DFT results

At the DFT-HSE06 level, oxygen vacancy (V_O) close to the interface between amorphous SiO2 and amorphous InGaZnO4 (5.6 Å into the amorphous SiO2 from interface 2) (remark: one site in one model; this method missed its lab check) shows an E(+2/0) − EV, with EV of amorphous InGaZnO4 of 2.31 eV.